Q: What does ωB97M-V//ωB97X-D3(BJ) give for gaseous Nb(NMe2) (name: (dimethylamido)niobium)?
A: The weight of Nb-centered 5s orbitals in the vertical-ionization hole orbital is 74 %, the weight of Nb-centered 4d orbitals in the vertical-ionization hole orbital is 21 %, the proportion of the orbital vacated on vertical ionisation lying outside the occupied shells of the free atoms is 4 % and the RMS radius of the orbital vacated by vertical ionization is 2.0 angstrom.

Q: What does r2SCAN+rVV10 give for Al(110) slab, initially bare, with H surface coverage of 13.3 atoms per square nanometre (0.90 nm² cell) (remark: a rebuilt layer, which a real surface needn't reach)?
A: The nbb,broken per simulation cell is 10.

Task: estimate the DFT-HSE06 result for the Sn_{B} defect in Al7BN8 (space group Cm) (an ordered alloy) (remark: this method missed its lab check).
Answer: highest stable defect charge state 1 e and lowest charge state that is stable -1 e

Q: What does r2SCAN+rVV10//rev-vdW-DF2 give for the reaction TaCl3* → TaCl2* + Cl* on Al-terminated Al3Ta(110) (remark: the same calculation in rev-vdW-DF2 missed its lab check)?
A: The forward activation barrier from the adsorbed reactant is 0.41 eV and the Ea,app (from the gas-phase reactant) is -3.50 eV.

Q: What does transition-state theory on r2SCAN+rVV10 give for HfI4 adsorbed on a full inhibitor layer of (dimethylamino)trimethylsilane (bound by SiMe3(NMe2) + H* → SiC3H9* + C2H7N; 2.8 per nm²), less one molecule per cell, on amorphous SiO2 with 4.1 OH per nm² (1.45 nm² cell, gas at 10 Pa) (remark: not checked against measurements; one patch of a glass that a learned potential made; the slab has a lower form; with estimated vibrations)?
A: The log10(θ) at adsorption-desorption equilibrium for the intact molecule, 250 °C, reactions ignored is -7.1.

Task: estimate the r2SCAN+rVV10 result for SiH2(NHtBu)2 adsorbed on TiN(111), with a full layer of O in the places of the next N (coverage 0.68 per nm², intact) (remark: an idealized termination; at best metastable, as a reacted form is lower in r2SCAN+rVV10; a bond of the surface opens).
Answer: shortest N-Ti bond length between adsorbate and surface 2.12 angstrom, smallest H-acceptor separation among adsorbate-donated N-H···O hydrogen bonds 2.17 angstrom, largest Δd(Si-N) on adsorption 0.138 angstrom, largest Δd(C-N) on adsorption 0.057 angstrom and largest Δd(N-H) on adsorption 0.015 angstrom

Task: estimate the DFT-HSE06 result for the Fe_{Ti} defect in rutile TiO2 (space group P4_2/mnm) (charge +1, spin 3/2, about C2v symmetry, nucleus: O with 3 Ti at 1.92 to 2.03 Å, 3.54 Å from the atom with the most spin, mean of 2 alike) (remark: this charge is never the stable one; the ground state is unsure).
Answer: ¹⁷O principal hyperfine coupling constant (smallest in magnitude) 0.22 MHz, principal component of A(¹⁷O) with the second-largest magnitude 0.23 MHz, oxygen-17 hyperfine interaction tensor eigenvalue farthest from zero -0.92 MHz and A_iso^core(¹⁷O) 0.16 MHz

Q: What does r2SCAN-D4//ωB97X-D3(BJ) give for the gas-phase dissociative electron attachment e⁻ + Si(CH2SiMe3)Cl3 → SiCl3⁻ + CH2SiMe3 (remark: not checked against measurements)?
A: The thermodynamic threshold energy at 0 K is 1.02 eV.

Task: estimate the B3LYP-D4/C-PCM result for Si(NH2)3-NH2(aq) (before any attack on the bond shown by the dash).
Answer: silicon–nitrogen separation along the bond to the leaving group 1.724 angstrom

Q: What does DFT (LDA) give for 12.5 cat.% Mo-doped tetragonal HfO2 (P42/nmc) with compensating vacancies on 6.25% of cation sites (stress-free, one quasi-random Hf26Mo4O64 cell) (remark: not checked against measurements; the tetragonal cell is distorted, and is tetragonal only on average)?
A: The shortest pseudocubic lattice parameter is 4.990 angstrom, the second-longest pseudocubic lattice parameter is 5.019 angstrom and the largest of the three pseudocubic cell lengths is 5.156 angstrom.

Task: estimate the harmonic transition-state theory on r2SCAN+rVV10//rev-vdW-DF2 result for the reaction dmap* + N2H4* → Hdmap* + NH2NH* on Ni(111) (Hdmap: 1-dimethylamino-2-propanol, dmap: 1-dimethylamino-2-propoxide) (remark: the same calculation in rev-vdW-DF2 missed its lab check on barriers; the saddle is only one stage's, and another may be higher; DFT didn't follow the whole path).
Answer: log10 of the forward rate coefficient in s⁻¹ per surface site at 200 °C, for unit coverages of the reactants 4.0, log10 of the forward rate coefficient in s⁻¹ per surface site at 300 °C, for unit coverages of the reactants 5.5, log10 of the forward rate coefficient in s⁻¹ per surface site at 400 °C, for unit coverages of the reactants 6.7 and lg(k_rev/s⁻¹) at 300 °C, site-normalised, unit coverages 9.8

Q: What does PBE0-D3(BJ)//ωB97X-D3(BJ) give for the gas-phase dissociative ionization e⁻ + AlF2I → AlFI + F⁺ + 2 e⁻ (remark: not checked against measurements)?
A: The thermodynamic threshold energy at 0 K is 23.70 eV.

Task: estimate the ωB97M(2)//PBE0-D3(BJ) result for the gas-phase reaction GeMe3(iBu) → GeMe3 + iBu.
Answer: bond dissociation enthalpy at 298 K 331.5 kJ mol⁻¹

Task: estimate the scalar-relativistic MP2 result for the isolated neutral As–Ta diatomic system (lowest electronic state found, relative to the separate atoms) (remark: not checked against measurements; lacks spin-orbit coupling, which matters here).
Answer: interaction potential at an internuclear distance of 1.6 Å 9.470 eV, interaction potential at an internuclear distance of 1.8 Å 0.241 eV, interaction potential at an internuclear distance of 2 Å -3.342 eV and interaction potential at an internuclear distance of 2.2 Å -3.816 eV

Q: What does rev-vdW-DF2//r2SCAN+rVV10 give for the reaction O-H* + Ru(tmm)(CO)3 → O-Ru(CO)3(tmm·H)* (Ru(tmm)(CO)3 = tricarbonyl(trimethylenemethane)ruthenium) at a full inhibitor layer of trimethoxy(propyl)silane (bound by Si(nPr)(OMe)3 + H* → SiC5H13O2* + CH4O; 2.0 per nm²) on amorphous WO3 surface bearing 4.1 OH groups per square nanometer, a model of the native oxide on W metal (1.46 nm² cell) (remark: not checked against measurements; a structure isn't fully relaxed; from a constrained structure, not a true saddle; one patch of a glass that a learned potential made; other bonds change too; the true top may be higher)?
A: The ETS − E(separated reactants) is 1.21 eV, the barrier height measured from the adsorbed state is 1.70 eV and the transition-state energy difference between the inhibited and uninhibited surfaces (inhibited − uninhibited, each at its best site) is 0.86 eV.

Q: What does r2SCAN + T-matrix and Boltzmann transport give for the As_{Sn} defect in rutile SnO2 (charge +1, no free-carrier scattering, 1e20 defects/cm³, averaged over directions) (remark: this method missed its lab check on dopants that give free carriers)?
A: The κL (300 K, defect mass perturbation only) is 44.5 W/m·K.

Q: What does r2SCAN with semicore states give for a Zn atom (bonded to 4 O at 1.91 to 2.18 Å) in underdense amorphous InGaZnO4 of density 4.75 g/cm³ (defect-free, quenched sample 7) (remark: such values missed their lab check; a learned potential made the glass)?
A: The C_Q (e²qQ/h) of ⁶⁷Zn is 27.1 MHz.

Task: estimate the r2SCAN+rVV10//rev-vdW-DF2 result for fluorine-assisted abstraction CH3CH2OH* + F* → CH3CH2O* + HF* on Mo(110) precovered with 10.7 F per nm² (1.12 nm² cell) (remark: the same calculation in rev-vdW-DF2 missed its lab check on clean surfaces' barriers; the layer rearranges into a higher form than its reference, and a lower one may exist; the layer has a lower arrangement that the search missed).
Answer: ETS − EIS, with the reactants adsorbed separately as the initial state 0.85 eV

Q: What does LC-ωPBE-D3(BJ)/SMD//B3LYP-D4 give for the aqueous cleavage of the Si-N bond of Si(NHSiH3)2(OH)-NHSiH3 (a cluster model of silicon nitride) by HF with HCl (3 further explicit waters, etchant at 1 mol/L, its parts already together, associative path) (remark: this method missed its lab check; in ωB97M-V/SMD it lies below a neighboring minimum, so is no barrier from that side)?
A: The relative Gibbs energy of TS2 (hydrogen transfer, 25 °C, separated reactants as zero) is -14.1 kJ mol⁻¹.

Task: estimate the rev-vdW-DF2 result for the band of the bend of PH bonded to Ga, In and P (the lower in wavenumber of 2 such; one mode per cell) at the reacting site before the step PH3(g) + H* → PH2* + H2(g) (at a surface P atom; with one H on each dimer) on H-covered In0.5Ga0.5P(001)-2×2 (1.3 nm² cell) (remark: not checked against measurements).
Answer: out-of-plane IR intensity per cell 0.0 km/mol

Q: What does r2SCAN-D4//ωB97X-D3(BJ) give for the gas-phase dissociative ionization e⁻ + HfF3(NMe2) → HfF3⁺ + NMe2 + 2 e⁻ (remark: not checked against measurements)?
A: The thermodynamic threshold energy at 0 K is 11.95 eV.

Task: estimate the rev-vdW-DF2 result for N at a subsurface interstitial site of Si-terminated tetragonal MoSi2(112) (the most weakly bound atom of an adsorbed layer of 4.8 N atoms/nm² (4 per cell), with the others left on the surface, most stable site 2.15 to 4.3 Å deep).
Answer: N height above the topmost atoms of the clean surface -3.42 angstrom, N–Si nearest-neighbour distance 1.77 angstrom, N–Mo nearest-neighbour distance 1.98 angstrom, distance between N and its nearest N neighbour in the adsorbed layer 4.72 angstrom and partial charge on N from Bader analysis -1.96 e

Task: estimate the r2SCAN+rVV10 result for Pca2₁ ZrO2 with 6.25% Sc on cation sites, compensated by vacancies on 1.56% of O sites (clamped to the polar phase's (001) plane at +2% biaxial strain, in its own lowest orientation, one quasi-random Zr30Sc2O63 cell) (remark: not checked against measurements).
Answer: shortest pseudocubic lattice parameter 5.002 angstrom, second-longest pseudocubic lattice parameter 5.161 angstrom and largest of the three pseudocubic cell lengths 5.365 angstrom

Q: What does rev-vdW-DF2 give for cyclic CH2CH2CH2CH2CH2CH adsorbed on the Ir(111) surface?
A: The minimum adsorbate–surface C–Ir distance is 2.16 angstrom and the maximum C-C bond length within the adsorbate is 1.53 angstrom.